With PET-OMat-S (machine-learned potential), we obtain for delafossite LuAgO2 (space group R-3m) a lowest optical phonon at the zone centre (negative if imaginary) of 75.08 cm⁻¹.

Calculations on Ni$_{6}$GaBi (space group Pmm2) with PET-OMat-S (machine-learned potential) yield a lowest optical phonon at the zone centre (negative if imaginary) of 91.17 cm⁻¹.

Calculations on GaBP$_{2}$ (space group P$\bar{4}$m2) (keeping the AlBP$_{2}$ lattice) with DFT-r2SCAN yield a lowest optical phonon at the zone centre (negative if imaginary) of 186.8 cm⁻¹.

With PBE+D3, we obtain for cinnabar-type CdTe (keeping the HgTe lattice) a lowest optical phonon at the zone centre (negative if imaginary) of 21.37 cm⁻¹.